bare noncrystalline Al2O3, reaction HfCl4 → HfCl3* + Cl* at a full inhibitor layer of (dimethylamino)trimethylsilane (bound by SiMe3(NMe2) → SiC4H12N* + CH3*; 0.9 per nm²), lateral cell area: 1.11 nm²; rev-vdW-DF2//r2SCAN+rVV10 (remark: not checked against measurements; an unconfirmed saddle; one patch of a glass that a learned potential made); ΔETS (vs. separated reactants): -1.41 eV; activation energy Ea referenced to the adsorbed state: 0.69 eV; change in transition-state energy on inhibition, inhibited minus uninhibited, most favourable site on each surface: 0.86 eV
H at an interstitial site in amorphous In-Ga oxide (In:Ga = 3:1 at. ratio), charge: -1, H–In bonds: 1.87 Å and 2.03 Å, nearest O to H: 2.46 Å; r²SCAN (remark: a learned potential made the glass; this method's wavenumbers just missed their lab check); ω_max of H (harmonic): 1413 cm-1; Bader atomic charge of H: -0.46 e
reaction Rh(C2H4)2(Cp)* → Rh(cyclo[CCHCHCHCH])(C2H4)2* + H* on Rh(211); r2SCAN+rVV10//rev-vdW-DF2 (remark: this method puts whole depositions too far uphill; the slab's lower magnetic state isn't used); ΔE_rxn (species adsorbed separately): -1.56 eV
the gas-phase ion-pair formation e⁻ + MoHCl → MoH⁺ + Cl⁻ + e⁻; ωB97M-V//ωB97X-D3(BJ) (remark: not checked against measurements); thermochemical threshold Eth(0 K): 7.86 eV
β-Si3N4(0001) with 6.0 NH2 and 6.0 NH per nm², band of the rock of NH2 bonded to two Si (one mode per cell) at the reacting site before the step N-MoCl4* + NH3 → N-MoCl3(NH2)* + HCl (earlier: MoCl5 binds at N-H and loses Cl as HCl; one surface proton had also moved), 1.5 nm² cell; r2SCAN+rVV10 (remark: such values missed their lab check in r2SCAN+rVV10; less sure, as it couples to atoms that were held); harmonic frequency: 748 cm-1
Rh self-diffusion along the coincidence interface of Rh(111) with O-terminated α-quartz SiO2(0001), commensurate 13:4 interface supercell, rotated 13.9°, SiO2 strained -1.5%/-1.5%; PBEsol (remark: the same calculation in r2SCAN missed its lab check; an idealized interface); activation energy for diffusion along [-101] (including any defect formation energy): 2.43 eV; activation energy for diffusion along [1-21] (including any defect formation energy): 2.43 eV
ClF3 on clean anatase TiO2(101), molecular adsorption, coverage 0.86 nm⁻²; rev-vdW-DF2//r2SCAN+rVV10 (remark: not checked against measurements; at best metastable, as a reacted form is lower in r2SCAN+rVV10); ΔE_ads (negative means binding): -1.10 eV
gaseous SiCl(OH)3⁺, doublet, cation of: chlorotrihydroxysilane; ωB97X-D3(BJ); min ρ_spin(OH ligand, Hirshfeld): 0.00; max Hirshfeld ρ_spin (one OH ligand): 0.38
a-AlOF, reaction Al(acac)2* + F* + Sn(acac)2(g) → Al(acac)3* + SnF(acac)(g) at a top Al atom (originally bonded to 4 F and 2 O), rebuilt surface geometry, in-plane cell area 1.39 nm²; r2SCAN+rVV10 (remark: not checked against measurements; a state may be metastable; crowded by its periodic images; one site of one small amorphous model); energy change on ligand uptake: 1.41 eV
α-cristobalite SiO2(101) slab bearing 4.9 single silanols (≡Si-OH) per square nanometer of surface, band of the Mo-O stretch of O bonded to Mo and Si (mixed with the Si-O stretch of O bonded to Mo and Si; one mode per cell) at the reacting site after the step O-MoCl4* + H2O → O-MoCl3(OH)* + HCl (earlier: MoCl5 binds at O-H and loses Cl as HCl), lateral cell size 1.6 nm²; rev-vdW-DF2 (remark: not checked against measurements; the product may have lower forms); IR intensity per cell with the field normal to the surface: 360 km/mol
a-InGaZnO4 (cooling rate 270 K/ps), In atom (bonded to 6 O at 2.05 to 2.28 Å), pristine, quenched model 4; r2SCAN with semicore states (remark: such values missed their lab check, which had only other elements; a learned potential made the glass); ¹¹⁵In quadrupole coupling C_Q (eQV_zz/h): -263 MHz
a single Co adatom on monolayer 1T-HfS2; HSE06//r2SCAN+rVV10 (remark: the same calculation in r2SCAN+rVV10 missed its lab check on barriers; the program warned about an electronic state; may depend on the cell and k-mesh; assumes that the spin changes freely along the path); hopping diffusion barrier E_hop along the lowest-barrier direction: 0.452 eV
gaseous Nb(NtBu)(NEt2)⁺, doublet, rearranged, cation of: (tert-butylimido)(diethylamido)niobium; ωB97X-D3(BJ); Nb partial atomic charge (Hirshfeld): 0.83 e; Hirshfeld spin population ρ_spin(Nb): 1.00
reaction Re(O)H(g) + e⁻ → ReO(g) + H⁻(g); CCSD(T)//ωB97X-D3(BJ) (remark: not checked against measurements; some of this molecule's thresholds have a large triples correction; a ground state's spin is unsure; lacks the spin-orbit correction); thermochemical threshold Eth(0 K): 2.33 eV
TiCl4 adsorbed on zinc-blende ZnS(110), with one H2S for each top Zn, a third of them split into SH and H, molecular adsorption, coverage 0.82 nm⁻²; RPBE-D3//r2SCAN+rVV10 (remark: not checked against measurements); ΔE_ads (negative means binding): -0.47 eV
free pair of neutral cadmium and bismuth atoms, energy: CM frame, scattering: classical, potential: repulsive part, state: lowest found; scalar-relativistic Hartree-Fock (remark: not checked against measurements); momentum-transfer cross section at 100 eV: 5.97 Å²; momentum-transfer cross section at 300 eV: 3.94 Å²; momentum-transfer cross section at 1000 eV: 2.28 Å²; momentum-transfer cross section at 3000 eV: 1.27 Å²
near-interfacial V_O in an amorphous SiO2/InGaZnO4 bilayer, both layers amorphous, 1.5 Å deep in the a-SiO2 layer measured from interface 2, bonded to 2 Si; HISS (remark: one site in one model; one charge is only metastable; includes a wider rearrangement of the stack; not converged with the cell's size; the same calculation in HSE06 missed its lab check); Et − Ev (+2/+1), a-InGaZnO4: 5.52 eV
gaseous SiMe2(SiH3), name: dimethyl(silyl)silicon; B2GP-PLYP-D3(BJ)//ωB97X-D3(BJ) (remark: not checked against measurements); vertical ionization energy: 7.31 eV; IP_ad: 6.46 eV; EA (vertical): 0.62 eV; adiabatic electron affinity EA_ad: 1.26 eV; vertical detachment energy of the anion: 1.85 eV
AlN (wurtzite), Y content 50% of cation sites, zero stress, one Al24Y24N48 special quasirandom structure (SQS); r2SCAN+rVV10; open-circuit LA velocity along c, vL^D: 7.15 km/s
gaseous TaCl4(OEt)⁺, doublet, cation of: tetrachloro(ethoxo)tantalum; ωB97X-D3(BJ); largest ∠Cl–Ta–O: 106 degrees
bilayer-stepped 4H-SiC(0001):H surface, reaction Al(CH3)3(g) + H* → Al(CH3)2* + CH4(g) (exchange with a surface group; the two bonds swap partners) at a surface C atom at a step's edge, 2.62 nm² slab cell; RPBE//r2SCAN+rVV10 (remark: not checked against measurements); adsorption energy of the reactant before it reacts (negative values mean binding): 0.15 eV; reaction energy with both reactants and products at infinite separation: 0.02 eV; product-complex energy relative to the separated reactants (products adsorbed, not yet desorbed): 0.06 eV; energy of desorption of the gaseous product: -0.04 eV
gaseous [Zr(NCO)4]2; PBE0-D3(BJ); shortest center-to-ligand Zr-N distance: 2.008 Å; maximum Zr-N distance between the central atom and its ligands: 2.260 Å; IAO partial charge of the central Zr atom: 1.59 e; Q_Bader of the central Zr: 2.62 e; through-space distance between the two central atoms: 3.661 Å
pristine RuAl(110), surface Al atom (bonded to 6 Ru and 3 Al, and to Ta of the adsorbate; 0.1 Å below the adsorbate-free surface's top heavy atom) beside reacted Ta(NMe2)5 (split into C8H24N4Ta (on Al and Ru), C2H5N (on Al and Ru) and H (on Ru)), adsorption density 1.00 nm⁻²; r2SCAN ΔSCF on r2SCAN+rVV10 geometries (remark: its lab check passed, but had no case like this; its calibration, in a metal, may not carry over; other products may be lower); Fermi-referenced Al 2p3/2 XPS binding energy calibrated to a single measured peak: 71.71 eV
a 5-atom Cu cluster on monolayer WSe2, lowest flat-lying form; r2SCAN+rVV10 (remark: the flat form isn't level); shortest intracluster Cu–Cu distance: 2.34 Å; d_min to surface Se: 2.38 Å; cluster charge by Bader (QTAIM) partitioning: 0.33 e; total Hirshfeld spin moment of the cluster: 0.6 Bohr magnetons; cluster–support adhesion energy, E_adh (gas-phase cluster fixed in the adsorbed geometry as reference, positive for binding): 2.68 eV
reaction Ti(cyclo[CCHCHCHCHCH])(C6H6)* → Ti(C6H6)* + cyclo[CCHCHCHCHCH]* on Al-terminated γ-TiAl(110); harmonic transition-state theory on RPBE//rev-vdW-DF2 (remark: the program warned about an electronic state); log10(k1/s⁻¹), forward step, T = 200 °C: 11.5; log10(k1/s⁻¹), forward step, T = 300 °C: 11.7; log10(k1/s⁻¹), forward step, T = 400 °C: 11.9
splitting of the silicon–bromine bond of SiH2(SiH3)–Br (a cluster mimicking silicon etched with a halogen) by OH⁻ in water, direct reaction in 1 M etchant without forming an adduct, 3 extra explicit solvent waters; PBE0-D3(BJ)/SMD//B3LYP-D4 (remark: this method missed its lab check; no saddle was found, so a constrained structure stands in for it); free energy of activation (ΔG‡) measured from the separate reactants for Si-Br bond rupture accompanied by Si-O bond formation and hydrogen transfer at 25 °C: 32.1 kJ mol⁻¹
bare Ru(0001), reaction Ti(NMe2)4 → Ti(NMe2)3* + NMe2* (Ti(NMe2)4 = tetrakis(dimethylamido)titanium) at a full inhibitor layer of butanethiol (bound by BuSH → C4H9S* + ½ H2; 5.7 per nm²), less one molecule per cell,, 1.57 nm² cell, gas at 10 Pa; transition-state theory on rev-vdW-DF2//r2SCAN+rVV10 (remark: not checked against measurements; from a constrained structure, not a true saddle; with estimated vibrations); decadic logarithm of the rate coefficient in s⁻¹ for reaction out of the adsorbed state at 250 °C: -42.3
the reactant complex of the gas-phase oxidative addition RuCl2(CO)2 + NH3 → RuH(NH2)Cl2(CO)2, singlet; r2SCAN-D4//ωB97X-D3(BJ) (remark: not checked against measurements); relative enthalpy ΔH at 298 K (isolated reactants taken as zero): -144.9 kJ mol⁻¹
AlN (wurtzite), Ga content 66.7% of cation sites, zero stress, one Ga32Al16N48 special quasirandom structure (SQS); r2SCAN+rVV10 (remark: this method missed its lab check); k_t²: 2.5 %
the reaction CCN* → C2* + N* on Al/Sc-terminated Al3Sc(111); RPBE//rev-vdW-DF2 (remark: the surface itself rearranges); activation barrier relative to the adsorbed reactant: 1.22 eV
CoSi2 in Fm-3m, fluorite-type structure, in biaxial tension in (111), equal strains in the plane, free along its normal; r²SCAN (remark: past the first instability in r2SCAN); εzz at εxx = εyy = 18%: -6.8 %; εzz at εxx = εyy = 20%: -7.5 %; εzz at εxx = εyy = 22%: -8.3 %; εzz at εxx = εyy = 24%: -9.1 %
cyclo[CCCHCHCH] adsorbed on Mo/N-terminated β-Mo2N(001); r2SCAN+rVV10//rev-vdW-DF2 (remark: the same calculation in rev-vdW-DF2 missed its lab check); formation energy (reference species: CH4(g), H2(g)): 5.19 eV